ordered AlP0.4As0.2Sb0.4 (Cm, monoclinic) / HSE06 / E_f: -0.49 eV atom⁻¹
Ta3Nb4 (R3m, rhombohedral) / vdW-DF3-opt1 (remark: doubtful: it includes the strain energy of another functional's geometry) / E_f: 0.00 eV atom⁻¹
CaYFe2O5 (P4/mmm, tetragonal) / HSE06 / E_f: -2.40 eV atom⁻¹
ScTaPd6 (Amm2, orthorhombic) / PBEsol / E_f: -0.71 eV atom⁻¹
Pt3Al5 (Cmmm) / OFR2 (remark: doubtful: it includes the strain energy of another functional's geometry) / E_f: -0.74 eV atom⁻¹
ordered Cd0.75Zn0.25S0.5Se0.5 (P3m1, trigonal) / r2SCAN / E_f: -0.76 eV atom⁻¹
Cu3IrAl8 (Pm-3m, cubic) / r2SCAN / E_f: -0.35 eV atom⁻¹
Pb2ScBiO6 (Fm-3m) / LAK / E_f: -1.82 eV atom⁻¹